Calculated properties

| compound | case | functional | remark | result |
|---|---|---|---|---|
| F-terminated amorphous SiO$_{2}$ (4.1 F nm⁻²) | C atom (in C2H6Al; bonded to 3 H and Al; one of 2 alike) of reacted AlMe3 (split into C2H6Al (on F and O) and CH3 (on Si)), adsorption density 0.69 nm⁻² | r2SCAN+rVV10 | one small patch, and a learned potential made the glass; the surface is metastable, as it has a lower form; other products may be lower | bonded C–H distance 1.09 angstrom; bonded C–Al distance 1.94 angstrom; vertical offset Δz from the highest non-H atom of the pre-adsorption surface 2.3 angstrom |
| gas-phase reaction Te(NEt2)2 → Te(NEt2) + NEt2 | - | CCSD(T)//PBE0-D3(BJ) | not checked against measurements | BDE_298 176.7 kJ mol⁻¹ |
| bare Mo(110) | Sn atom (bonded to 4 N, and to 2 Mo of the surface) of intact adsorbed Sn(NMe2)4, coverage 0.89 per nm² | RPBE ΔSCF on r2SCAN+rVV10 geometries | its lab check passed, but had no case like this; its calibration, in a metal, may not carry over; at best metastable, as a reacted form is lower | binding energy of the Sn 3d5/2 photoemission line (zero at the Fermi level, calibrated using one measured line) 485.43 eV |
| oxygen vacancy (V_O) in a-In$_{2}$O$_{3}$ | 180-atom cell, configuration 1 | r2SCAN | a learned potential made the glass; not checked against measurements; the highest saddle's energy is only estimated; corrected for the glass's own relaxation; a lower path may be missing | long-range migration barrier from the lowest-energy site, charge state +2 0.77 eV |